{"compound": "Ti at the grain boundary of a Σ3 (110) twist bicrystal of bcc Mo", "system": "dopant on Mo site, 4.75 dopant atoms/nm²", "method": "LAK + Landauer transport", "remark": "the same calculation in r2SCAN missed its lab check on pure metals' clean boundaries; the solute hardly binds there; the solute's site lies off the boundary plane; the solute changed the boundary's structure; may not be converged", "excess specific resistance relative to the clean boundary [fΩ m²]": 0.289, "area-specific resistance [fΩ m²]": 1.08, "mean electron reflectivity [%]": 54.6, "Landauer conductance per unit area [×10¹⁵ S/m²]": 0.5052}
{"compound": "gas-phase ion-pair formation e⁻ + Ru(cod)(CO) → Ru(CO)⁻ + cod⁺ + e⁻", "system": "cod: 1,5-cyclooctadiene", "method": "PBE0-D3(BJ)//ωB97X-D3(BJ)", "remark": "not checked against measurements", "thermodynamic energy threshold E_thr at 0 K [eV]": 10.03}
{"compound": "gas-phase reaction SeH(NMe2) → SeH + NMe2", "method": "PBE0-D3(BJ)", "remark": "not checked against measurements", "bond strength as the dissociation enthalpy at T = 298 K [kJ mol⁻¹]": 195.1, "ΔrS(298 K, 1 bar) [J/(mol K)]": 165}
{"compound": "a-Ta2O5 with an OH site density of 4.7 sites/nm²", "system": "reaction O-[C5H13O2Si]* + MoO2Cl2 → O-MoOCl2(O[C5H13O2Si])* at a full inhibitor layer of trimethoxy(propyl)silane (bound by Si(nPr)(OMe)3 + H* → SiC5H13O2* + CH4O; 1.6 per nm²), surface cell area 1.27 nm², p = 10 Pa", "method": "transition-state theory on r2SCAN+rVV10", "remark": "not checked against measurements; one patch of a glass that a learned potential made; the product can fall back, so it assumes a further step that takes 1 s; the slab has a lower form; with estimated vibrations", "log10 of the net rate per site in s⁻¹ at 250 °C, ignoring competing reactions": -7.6, "log10 of the net rate per site in s⁻¹ at 400 °C, ignoring competing reactions": -9.0, "log10 of the net rate per site in s⁻¹ at 550 °C, ignoring competing reactions": -9.8}